Ge substituting for Al at the Σ3 (111)[1-10] symmetric tilt grain boundary in RhAl with the CsCl structure, one solute atom per 0.61 nm² by PBEsol (remark: not checked against measurements; the fracture surfaces are metastable) → solute-induced change in the work of separation per solute atom in the Rice-Wang model, lowest-energy site on either fracture surface (negative = embrittling) -0.98 eV
gaseous NbH(CH3)Cp(CO)3 by ωB97X-D3(BJ) → μ$_{tot}$ 3.15 D